Computed values

We ran r²SCAN+rVV10 on the reaction Mo(PhEt)(PhEt·H)* + H2 → Mo(PhEt·H)(H2)* + PhEt (with the co-reactant's H-H bond parted) on amorphous SiO2 with 4.1 OH per nm², carrying the product of O-H* + Mo(PhEt)2 → O-Mo(PhEt)(PhEt·H)* (supercell area of 1.45 nm²) (remark: one patch of a glass that a learned potential made; the precursor's own reaction is doubtful; the slab has a lower form) and found that its dTS(Mo–H) of the bond formed in the reaction is 2.25 Å, its Mo-C interatomic distance at the TS geometry (min. of 6 bonds broken in the reaction) is 2.29 Å, its longest molybdenum–carbon distance in the transition state among the 6 such bonds broken in the reaction is 3.08 Å and its lower limit on the imaginary-mode wavenumber at the TS is 228 cm⁻¹.
When a Ga atom (with a share of the trapped electrons; neighbours O at 1.84, 1.88 and 1.89 Å; nearest metal In at 2.63 Å; 2.2 Å from the defect) at an O vacancy holding one H (charge -1; as H on metal; the missing O was bonded to 1 In and 3 Ga; nearest metals Ga at 2.0 Å, Ga at 2.2 Å, Ga at 2.5 Å, In at 2.5 Å and In at 2.9 Å) in InGaZnO4 with an amorphous structure is calculated with DFT-r2SCAN (remark: such values missed their lab check; a learned potential made the glass; metals trap two of the electrons, and in HSE06 such forms are almost never as stable as charge +1), the ⁷¹Ga NMR quadrupolar coupling parameter C_Q is -14.1 MHz and the EFG tensor asymmetry is 0.36.